Calculated properties

compound	system	method	remark	harmonic vibrational frequency [cm⁻¹]
Q³ α-cristobalite SiO2(101) surface (4.9 SiOH nm⁻²)	band of the Si-O stretch of OH bonded to Si (mixed with the motion of the slab's own bonds; bend of OH bonded to Si; the lower in wavenumber of 2 such; one mode per cell) at the reacting site before the step Zn-O-H* + Hf(NMe2)4 → Zn-O-Hf(NMe2)3* + HNMe2 (earlier: ZnMe2 binds at O-H and loses Me as CH4, then H2O replaces the grafted group's Me with OH, releasing CH4), 1.6 nm² per periodic cell	rev-vdW-DF2	such values missed their lab check in r2SCAN+rVV10	881